First-principles data

Q: What does SG4 give for Ti2Rh in I4/mmm (-3.6% biaxial strain in the (001) plane)?
A: The avg. Fermi velocity v_F is 4.592 10⁵ m/s, the strain energy per atom is 38.29 meV/atom and the average in-plane stress (σ_xx + σ_yy)/2 (tensile > 0) is -10.85 GPa.

Task: estimate the DFT-LDA result for Hf2PdGa in Fm-3m (remark: doubtful).
Answer: avg. Fermi velocity v_F 2.204 10⁵ m/s

Q: What does TM give for ScCoC2 in Amm2 (remark: doubtful)?
A: The avg. Fermi velocity v_F is 2.291 10⁵ m/s.

Task: estimate the optB88-vdW result for PdCd in Pm-3m (on the lattice of PdIn) (remark: doubtful).
Answer: avg. Fermi velocity v_F 7.604 10⁵ m/s

Q: What does rev-vdW-DF2 give for TlAs in P4/nmm?
A: The avg. Fermi velocity v_F is 5.943 10⁵ m/s.

Task: estimate the MS-B86bl result for Hf2ZnN in R-3m (+1.2% biaxial strain in the (0001) plane) (remark: doubtful).
Answer: avg. Fermi velocity v_F 4.620 10⁵ m/s

Task: estimate the DFT-LDA result for Al2ScZn in F-43m (remark: doubtful).
Answer: avg. Fermi velocity v_F 6.081 10⁵ m/s

Q: What does DFT (PBEsol) give for LiYAuGa in F-43m (remark: doubtful)?
A: The avg. Fermi velocity v_F is 6.315 10⁵ m/s.